In3GaSe3S (P3m1), neutral gallium self-interstitial, simulation box of 32 atoms by r²SCAN+rVV10 => calculated largest E_g near the Fermi energy 0.986 eV, calculated E_gap (HOMO-LUMO) 0.000 eV
TiGeSi (Fdd2) by PW91 => density of electronic states g(E) within roughly 0.4 eV on either side of the Fermi level 0.362 states/eV per atom
aluminum arsenide (AlAs), (110)-oriented film, approx. thickness 14 Å, P instead of the outermost As by PBEsol+D3(BJ) => EA 4.7 eV
ordered PbSe0.75Te0.25 (100) surface (C2/m), 21.4 Å slab by r2SCAN (remark: doubtful: it includes the strain energy of another functional's geometry) => surface energy σ 0.5 J m⁻²